First-principles data

crystal; space group; theory; theoretical E_g^dir [eV]; theoretical E_g^SOC [eV]; theoretical smallest same-k valence-to-conduction gap with SOC [eV]
Ag2CuAsSe4; I-4; HSE06; 0.41; 0.35; 0.35